DFT results

Task: estimate the harmonic transition-state theory on optB88-vdW//rev-vdW-DF2 result for the reaction H2* + Cl* → HCl* + H* on Mo(321) precovered with 7.2 Cl per nm² (1.11 nm² cell) (remark: the same calculation in rev-vdW-DF2 missed its lab check on clean surfaces' barriers; the barrier may be too high, as the path starts above the reactants' lowest state).
Answer: log10 of the site-normalized forward rate constant in s⁻¹ at unit coverages, 200 °C -4.2, log10 of the site-normalized forward rate constant in s⁻¹ at unit coverages, 300 °C -1.2, log10 of the site-normalized forward rate constant in s⁻¹ at unit coverages, 400 °C 0.8 and log10 of the reverse rate coefficient in s⁻¹ per surface site at 300 °C, for unit coverages of the reacting species 6.7